{"compound": "t-phase HfO₂ (P42/nmc) doped with 6.25% Y (cation-site basis) and 3.12% F (anion-site basis)", "system": "stress-free, one quasi-random Hf30Y2O62F2 cell", "method": "r²SCAN+rVV10", "remark": "the tetragonal cell is distorted, and is tetragonal only on average", "effective coordination of Y atoms": 7.5, "mean bond length at Y sites [Å]": 2.304, "effective coordination of Hf atoms": 6.6, "mean bond length at Hf sites [Å]": 2.130, "effective coordination of O atoms": 3.3, "mean bond length at O sites [Å]": 2.138}
{"compound": "the aqueous cleavage of the Al-Sb bond of Al(OH)2(H2O)-SbH2 (a cluster model of AlSb) by OH⁻", "system": "3 further explicit waters, etchant at 1 mol/L, hydrolysis", "method": "ωB97M-V/C-PCM//B3LYP-D4", "remark": "this method missed its lab check; includes the metal's uptake of water; the metal may hold too few waters", "Gibbs free energy of association of the separated reactants into the reactant complex at 25 °C [kJ/mol]": -88.3, "Gibbs energy of the first transition state relative to the separated reactants (Al-Sb breaks, 25 °C) [kJ/mol]": -84.2, "Gibbs energy of the intermediate relative to the separated reactants (with the bond broken and no new group other than water on the metal, 25 °C) [kJ/mol]": -96.8, "Gibbs energy ΔG of transition state 2 (transfer of hydrogen) relative to the infinitely separated reactants at 25 °C [kJ/mol]": -85.0, "ΔG(separated reactants → product complex) at 25 °C [kJ/mol]": -147.7}
{"compound": "bare Ge(100), with buckled dimers (p(2×2))", "system": "C atom (in C2H5; bonded to 3 H and C) of reacted ZnEt2 (split into C2H5Zn (on Ge) and C2H5 (on Ge)), coverage 0.78 per nm²", "method": "PBEsol ΔSCF on r²SCAN+rVV10 geometries", "remark": "its lab check passed, but had no case like this; other products may be lower", "C 1s core-electron binding energy (CEBE) from the adsorbate-free substrate's vacuum level on a scale anchored to one measured line [eV]": 289.39}
{"compound": "gaseous BH(NMe2)2", "system": "name: bis(dimethylamino)borane", "method": "ωB97M-V without VV10//ωB97X-D3(BJ)", "electric dipole moment [D]": 1.06}
{"compound": "non-crystalline In–Ga–Zn oxide with [In]:[Ga]:[Zn] = 1:1:4", "system": "O atom (bonded to 2 In and 1 Zn; to 2 In and 2 Zn without the defect; 2.25 Å from the defect) at interstitial H (charge -1; as H on metal; nearest metals Zn at 1.7 Å, In at 1.8 Å, Zn at 2.6 Å, Ga at 3.2 Å and Zn at 3.2 Å)", "method": "LAK on r²SCAN geometries", "remark": "such values missed their lab check; a learned potential made the glass; usually not the lowest form at this charge; the sign means little, as η is near 1", "NQCC C_Q for ¹⁷O [MHz]": 4.11}
{"compound": "gas-phase reaction [GaH2(OH)]2 → 2 GaH2(OH)", "method": "a collision-limit estimate on ωB97M(2)//PBE0-D3(BJ)", "remark": "not checked against measurements", "upper limit of log10 k∞ (k∞ in s⁻¹) at 200 °C": -0.7, "upper limit of log10 k∞ (k∞ in s⁻¹) at 300 °C": 2.7, "upper limit of log10 k∞ (k∞ in s⁻¹) at 400 °C": 5.0}
{"compound": "wurtzite Al₀.₆₇Sc₀.₃₃N(0001) capacitor with short-circuited Pt(111) electrodes", "system": "8 cation planes thick, ordered alloy with zigzag chains of the rarer cation, fcc Pt strained to fit the film, abrupt single-domain model, with 1/3 N removed for each outermost cation at its top interface, polarized away from the top interface", "method": "TASK on r²SCAN+rVV10 geometries", "remark": "not checked against measurements", "Φ_n(top interface) − Φ_n(stoichiometric top interface) [eV]": -0.30}
{"compound": "initially bare InP(110), after adsorbing 16.3 Cl per nm²", "system": "1.47 nm² cell", "method": "rev-vdW-DF2//r²SCAN+rVV10", "remark": "a rebuilt layer, which a real surface needn't reach; r2SCAN+rVV10 missed its lab check on level shifts", "ΔE_vac vs. the unmodified surface (referenced to the potential deep in the slab) [eV]": 1.38}
{"compound": "non-crystalline In–Ga–Zn oxide with [In]:[Ga]:[Zn] = 5:1:3", "system": "O atom (bonded to 3 In at 2.04 to 2.13 Å), defect-free, quenched sample 2", "method": "LAK on r²SCAN geometries", "remark": "such values missed their lab check; a learned potential made the glass", "NQCC C_Q for ¹⁷O [MHz]": 4.49}
{"compound": "gas-phase dissociation InMe(OH)2 → InMe(OH) + OH", "method": "B2GP-PLYP-D3(BJ)//ωB97X-D3(BJ)", "remark": "not checked against measurements", "bond dissociation energy D_0 [eV]": 3.71}
{"compound": "CH₃CHCH₂/W(110)", "method": "rev-vdW-DF2", "minimum bond length from adsorbed-species carbon to surface tungsten [Å]": 2.18, "minimum bond length from adsorbed-species hydrogen to surface tungsten [Å]": 2.01, "max. C-H bond length (adsorbate) [Å]": 1.17, "longest C-C bond length in the adsorbate [Å]": 1.53}
{"compound": "[Al(C₂H₃O₂)₃(H₂O)₃]⁰(aq)", "system": "octahedral, singlet, ligand bound by 3 carboxyl O; ligand, in any protonation state: acetate", "method": "B3LYP-D4/C-PCM with no outer waters", "highest vibrational wavenumber in the harmonic approximation [cm⁻¹]": 3791}